* hydrogen-terminated Si0.5Ge0.5 (100)-(2×1) with singly capped dimer atoms, modified by adding 3.3 × 10¹⁴ cm⁻² of HF, recoil ejection of SiF3 from the surface, entire SiF3 fragment knocked perpendicularly away from the surface, initially held by 1 Si–Ge bond with its Si atom 1.40 Å lower than the highest atom, lateral cell area 1.22 nm², 0 K: r²SCAN (remark: Bader's method divides the host's own bonds unreliably) Bader effective charge of the struck silicon atom before momentum transfer 2.45 e, pre-recoil average Bader net charge of the germanium atoms bonded to it 0.21 e
* Cl-modified Si(100) (6.8 Cl atoms/nm² added to the clean p(2×2) buckled-dimer surface), recoil ejection of SiCl from the surface, whole SiCl group kicked along the outward surface normal, 3 Si–Si bonds to the surface, group's Si atom 1.94 Å below the topmost atom, 1.18 nm² cell, 0 K: r²SCAN (remark: Bader's method divides the host's own bonds unreliably) Bader effective charge of the struck silicon atom before momentum transfer 0.68 e, pre-recoil average Bader net charge of the silicon atoms bonded to it 0.28 e